Computed values

Q: What does HSE06 hybrid DFT give for B3KS5 (P1) (uniaxial strain ε = +1.2% along [010])?
A: The calculated smallest direct gap is 3.635 eV, the total energy per atom referenced to zero strain is 1.226 meV per atom and the σ_uniaxial (tensile > 0) is 1.505 GPa.

Q: What does PET-MAD-S 1.6+D3(BJ) (machine-learned potential) give for Al2S3 (Cm)?
A: The atomic volume is 19 Å^3/atom.

Task: estimate the r2SCAN meta-GGA result for Al2BInN3P (Amm2).
Answer: mixing energy relative to BAl3N3P and BIn3N3P in the Amm2 structure -19.19 meV per atom

Task: estimate the r2SCAN meta-GGA result for GeO8Si2Sn (C2/m).
Answer: calculated smallest direct gap 3.448 eV

Q: What does DFT (PBEsol) give for CuInSb (P3m1)?
A: The incompressibility is 57 GPa.

Task: estimate the r2SCAN meta-GGA result for Cl2Cu2I2Zn (Cmm2).
Answer: hole eff. mass (directional harmonic avg.) 1.083 m_e, ω_max(Γ) of the simulation cell 261.2 cm-1 and mixing energy relative to Cu2ZnI4 and Cu2ZnCl4 in the P-42m structure 15.38 meV per atom

Task: estimate the r2SCAN meta-GGA result for Pd2Ta3 (I4/mmm).
Answer: ΔEf -0.3 eV per atom

Q: What does r²SCAN+rVV10 give for CoRuSc2 (P4/mmm)?
A: The calculated energy gap is 0.0 eV.

Task: estimate the DFT-LDA result for PtS3SeTa (P3m1) (remark: doubtful: it includes the strain energy of another functional's geometry).
Answer: ΔEf -0.7 eV per atom

Q: What does r2SCAN meta-GGA give for BiCl6Rh (C2) (remark: doubtful: it includes the strain energy of another functional's geometry)?
A: The ΔEf is -1.0 eV per atom.

Task: estimate the DFT (PBEsol) result for BeHgMg2S4 (R3m).
Answer: CBM effective mass 0.21 m_e

Q: What does MS-B86bl give for AsMg2N3 (Cmc21)?
A: The hole eff. mass (directional harmonic avg.) is 1.334 m_e.

Q: What does DFT (PBEsol) give for CsIF6 (cesium hexafluoroiodate(V)) (R-3)?
A: The elastic stiffness constant C33 is 20.59 GPa, the elastic stiffness constant C44 is 3.23 GPa, the transverse sound velocity vt of the polycrystalline aggregate is 1.181 km/s and the elastic Debye temperature θD is 144.5 K.

Task: estimate the DFT (PBEsol) result for Y2Se3 (yttrium sesquiselenide) (P-3m1) (remark: without LO-TO splitting).
Answer: highest phonon wavenumber at q = 0 (without LO–TO splitting) 206 cm-1

Q: What does r2SCAN meta-GGA give for As2Ga4InSb3 (R3m) (uniaxial strain ε = -0.75% along [0001]) (remark: without LO-TO splitting)?
A: The highest phonon wavenumber at q = 0 (without LO–TO splitting) is 257 cm-1.

Q: What does r2SCAN meta-GGA give for Cu2MgS4Si (I-42m) (biaxially strained by +1.5% in the (001) plane)?
A: The total energy per atom referenced to zero strain is 2.527 meV per atom and the average in-plane normal stress (+ tensile, − compressive) is 1.439 GPa.

Task: estimate the DFT (PBEsol) result for Cd2MgO8Zn5 (P3m1).
Answer: atomic volume 13 Å^3/atom

Task: estimate the DFT (PBEsol) result for As4Sn3Y (Pm-3m).
Answer: isotropic shear modulus μ (Hill approximation) 38.37 GPa, E_VRH 98.28 GPa, ω_max(Γ) of the simulation cell 203.1 cm-1, mixing energy relative to SnAs and YAs in the Fm-3m structure 72.14 meV per atom, Poisson's ratio from the Hill-averaged bulk and shear moduli 0.281 and vL (polycrystal) 4.400 km/s

Q: What does HSE06 hybrid DFT give for γ′-GaNi3?
A: The magnetic moment is 0.3 μ_B/atom.
Experiment gives GaNi3 (Pm-3m) a saturation moment per atom of 0.122 μB (doped with 1 at.% Fe; printed per Fe atom, magnetization).

Task: estimate the PET-OMAD-S+D3(BJ) (machine-learned potential) result for MgZnTe2 (P3m1).
Answer: ΔEf -0.5 eV per atom

Task: estimate the DFT (PBEsol) result for Ni2SnZr2 (Cmmm) (biaxially strained by -0.75% in the (010) plane).
Answer: lowest zone-centre optic mode frequency (negative when imaginary) 94.71 cm-1

Task: estimate the r2SCAN meta-GGA result for BeHgS3Zn (Imm2).
Answer: calculated energy gap 1.7 eV

Task: estimate the r2SCAN meta-GGA result for Cd4MgS2Se3 (R3m) (uniaxial strain ε = -1.5% along [0001]).
Answer: ε(0) 9

Q: What does r2SCAN meta-GGA give for ZrNbCu2Si4 (P4mm)?
A: The phonon-limited basal-plane resistivity at room temperature is 15.60 μΩ·cm, the c-axis electron-phonon resistivity at room temperature is 70.50 μΩ·cm, the electron-phonon coupling constant λ is 0.196 and the conduction-electron mean free path at room temperature is 16.27 nm.